Calculated properties

Crystal	System	Functional	Remark	Result
polar o-phase (Pca21) HfO2 (111) film with 6 layers of metal ions and vacuum on both sides	polar axis c, with 1 × (OH⁻ added on the positive face and H⁺ added on the negative face), doped with 2 N for O and 1 O vacancy per 45 Å² cell, dopants in the outermost cation layer at the polarization's negative face	LDA on r²SCAN+rVV10 geometries	not checked against measurements; includes a lasting rearrangement of the host; sensitive to the arrangement of H	dopant-induced shift in the vacuum-level step ΔE_vac (P+ surface minus P− surface) -0.29 eV
Hf(NMe2)4 adsorbed on GaAs(100)-(2×2), ending in As-S pairs	coverage 0.78 per nm², intact	r²SCAN+rVV10	a bond of the surface opens	Bader net charge on the adsorbed molecule or its fragments 0.23 e; adsorption-induced vacuum level shift -1.16 eV
bare Pt(111) slab	C atom (in C9H15Pt; bonded to 3 C and Pt) of the adsorbed product of the step Pt(MeCp)Me3 → C9H15Pt* + H* (Pt(MeCp)Me3 dissociates at a C-H bond of the ring's methyl), coverage 0.94 per nm²	r²SCAN on r²SCAN+rVV10 geometries	the program warned about the relaxation's electronic state; the product may have lower forms	ground-state Bader charge of C -0.11 e; Bader charge on C in the core-hole state, including the charge of the hole -1.18 e; core-hole-induced increase in the adsorbate's Bader electron count (overestimates CT) 0.79
a-InGaZnO4 surface at a coverage of 6.9 OH/nm²	loss peak (mostly the symmetric C-H stretch of CH3 bonded to Sn) in the infrared difference spectrum (after less before, reacting groups only, field normal to the surface, 20 cm-1 line width) of the step O-SnMe3* + H2O → O-SnMe2(OH)* + CH4 (earlier: SnMe4 binds at O-H and loses Me as CH4), 1.2 nm² cell	r²SCAN+rVV10	such values missed their lab check in r2SCAN+rVV10; one small patch, and a learned potential made the glass; the product may have lower forms	ω_harm 3019 cm^-1
indium gallium oxide (amorphous, 1 In per 1 Ga)	O atom (neighbours Ga at 1.85 Å (which has 4 O), In at 2.10 Å (5 O), In at 2.18 Å (6 O); 3.98 Å from the defect) at an O vacancy (charge +2; the missing O was bonded to 3 Ga; nearest metals Ga at 2.0 Å, Ga at 2.2 Å, Ga at 2.3 Å, Ga at 3.2 Å and In at 3.5 Å), 1 eV broadening, energy scale calibrated to ZnO's measured peak	r²SCAN with half a core hole	not checked against measurements; a learned potential made the glass	O K-edge XAS peak cross-section (1st of 5 peaks) 0.85 Mb; O K-edge XANES peak height (absolute cross section, 2nd of 5 peaks) 0.90 Mb; O K-edge absorption cross section at the 3rd of 5 peaks 0.98 Mb; photoabsorption cross-section σ at O K-edge peak 4 of 5 1.03 Mb; photoabsorption cross-section σ at O K-edge peak 5 of 5 0.54 Mb
substitutional S on the Si site with added H near the Si3N4/Si(001) interface	3.3 Å into the Si from interface 1	r2SCAN meta-GGA	one site in one model; not checked against measurements	binding energy E_b (> 0 if bound) with respect to the H interstitial 8.5 Å deep in Si, for E_F at the Si VBM 0.70 eV; binding energy E_b vs. H_i located 8.5 Å into the Si (E_F at mid-gap of Si, positive = bound) 1.45 eV
hydroxylated hexagonal La2O3(0001), with 10.0 OH per nm²	O atom (in C6H19N3OTa; bonded to H and Ta, and to 2 La of the surface; donating an H bond to O) of the adsorbed product of the step O-Ta(NMe2)4* + H2O → O-Ta(NMe2)3(OH)* + HNMe2 (earlier: Ta(NMe2)5 binds at O-H and loses NMe2 as HNMe2), coverage 0.83 per nm²	r²SCAN on r²SCAN+rVV10 geometries	one of several forms of this termination; the surface is metastable, as it has a lower form; the product may have lower forms	ground-state Bader charge of O -1.33 e
indium gallium oxide (amorphous, 1 In per 2 Ga)	O atom (bonded to 3 In and 1 Ga; to 2 In and 1 Ga without the defect; 2.75 Å from the defect) at interstitial H (charge -1; as H on metal; nearest metals Ga at 1.7 Å, In at 1.9 Å, Ga at 3.0 Å, Ga at 3.3 Å and In at 3.3 Å)	r2SCAN meta-GGA	such values missed their lab check; a learned potential made the glass; usually not the lowest form at this charge; the sign means little, as η is near 1	¹⁷O quadrupole coupling C_Q (eQV_zz/h) 5.05 MHz; η (EFG) 0.95